When Al9Cu4Ni2 in P-3m1 (at 15 GPa) is calculated with r²SCAN, the electronic DOS in a window of about ±0.4 eV centered on the Fermi energy is 0.197 states/eV per atom.

When AgCuO4Y2 in P-6m2 is calculated with GGA-PBEsol, the volume is 15.6 Å³/atom.

When C8H7BrO2 in P-1 (+2% biaxial strain in the (001) plane, other dimensions held) is calculated with r2SCAN+D3(BJ) (remark: doubtful), the hole effective mass (harmonic mean over directions) is 4.092 m_e.

When Pb2LaBiO6 in C2/m is calculated with r²SCAN, the ⟨d⟩ from the Pb site to its 5 NNs is 2.601 Å.

When Br6CaPb2 in R-3m is calculated with rVV10 (remark: without LO-TO splitting), the highest optical phonon frequency at Γ is 214 cm-1.

We ran r²SCAN on CuSb3Sn2 in Cc (at 2 GPa) and found that its theoretical Eg is 0.00 eV.

We ran MACE-MPA-0 (machine-learned potential) on AgBaHfLiS4 in P-42c and found that its volume is 25.0 Å³/atom.

When CdPbSe2 in P3m1 (at 6 GPa) is calculated with TM, the theoretical Eg is 0.65 eV.

We ran LDA on BaBiMn2P in I4mm (remark: not the ground state; doubtful: it includes the strain energy of another functional's geometry) and found that its E_form is -0.37 eV per atom.

We ran GGA-PBEsol on Co3TiW in Cc and found that its mass density is 11.08 g/cm3, its average distance from each atom to its closest neighbor is 2.359 Å, its lattice parameter a is 5.215 Å, its cell length b is 8.101 Å, its c lattice constant is 6.344 Å and its cell angle beta (conventional cell) is 114.0 degrees.

We ran GGA-PBEsol on WTa2Al8 in C2/m (-3% uniaxial strain along [001]) and found that its electronic DOS in a window of about ±0.4 eV centered on the Fermi energy is 0.397 states/eV per atom, its E_strained − E_unstrained is 7.637 meV atom⁻¹ and its axial stress under uniaxial loading (tensile positive) is -5.320 GPa.

We ran rVV10 on C4H4N6O5 in P21/c and found that its electron effective mass m* is 1.93 m_e.